DFT results

At the r2SCAN+rVV10 level, a surface Si atom (bonded to 4 N; 0.7 Å below the surface's top heavy atom; one of 12 alike) of pristine (10-10) facet of β-phase Si<sub>3</sub>N<sub>4</sub> shows a smallest bond length d(Si–N) of 1.62 angstrom and a longest Si–N bond length of 1.78 angstrom.